Computed values

| Formula | Space group | System | Functional | Remark | A_iso(¹³⁹La) [MHz] | Lanthanum-139 axial hyperfine parameter b (with A∥ = a + 2b) [MHz] |
|---|---|---|---|---|---|---|
| hexagonal lanthanum oxide | P-3m1 | Fe replacing La (Fe_La), charge +1, spin 3, about Cs symmetry, nucleus: La with 7 O at 2.32 to 2.73 Å, 3.38 Å from the atom with the most spin, mean of 2 alike | PBEsol on HSE06 geometries | hardly checked against measurements for such a metal; not a gapped ground state in this method; the isotropic part lacks core polarization | 5.47 | 1.13 |